DFT results

Compound	Symmetry	Functional	ΔE_mix vs. Pnma CaF₂ and Pnma CaH₂ [meV per atom]
Ca₂H₃F	Pmc2₁	PBEsol	17.39